DFT results

When the third transition state for cleavage of the Mo–O bond in the MoO3 cluster model MoO2(OH)-OMoO2OH by HF2⁻ in aqueous solution (1 further explicit water, etchant at 1 mol/L, a path on which the metal first binds the new group; at this point: Mo-O breaks and H transfer) is calculated with B3LYP-D4/C-PCM, the Mo–O distance to the leaving group is 2.533 Å and the imaginary frequency (absolute value) is 570 cm⁻¹. We ran ωB97X-D3(BJ) on the transition state of the gas-phase protolysis MoO2(acac)2 + HN(CH3)2 → MoO2(N(CH3)2)(acac) + Hacac (singlet path; Hacac: acetylacetone (enol), acac: acetylacetonate) and found that its breaking molybdenum–oxygen bond distance is 2.33 Å, its Mo–O Mayer BO (bond being broken) is 0.24, its breaking hydrogen–nitrogen bond distance is 1.67 Å, its H–N Mayer BO (bond being broken) is 0.15, its r_Mo–N (forming bond) is 2.00 Å and its Mayer bond order of the forming Mo-N bond is 0.81. When the product complex of the gas-phase ligand exchange MoO2(acac)2 + AlCl3 → MoO2(acac)Cl + Al(acac)Cl2 (singlet; acac: acetylacetonate) is calculated with ωB97X-D3(BJ), the r_Mo–O (bond cleaved in the reaction) is 3.95 Å, the MBO of the Mo–O bond that breaks in the reaction is 0.00, the r_Al–Cl (bond cleaved in the reaction) is 4.11 Å, the MBO of the Al–Cl bond that breaks in the reaction is 0.00, the molybdenum–chlorine distance for the bond that the reaction forms is 2.29 Å and the Mo-Cl MBO (bond formed on reaction) is 1.07. We ran ωB97X-D3(BJ) on the gas-phase reaction MoH2Cp2 + Si(OH)(CH3)(OSiH3)2 → MoH(OSi(CH3)(OSiH3)2)Cp2 + H2 (second reactant: a molecular model of a silanol beside a methyl; surface modeled: a low-k organosilicate) and found that its Mo-O bond length in the first product (bond formed by the reaction) is 2.07 Å, its first-product Mayer bond order for the newly created Mo–O bond is 0.62, its Hirshfeld atomic charge of molybdenum in product 1 is 0.51 e, its length of the new H-H bond in the second product is 0.76 Å and its second-product Mayer bond order for the new H-H bond is 1.00.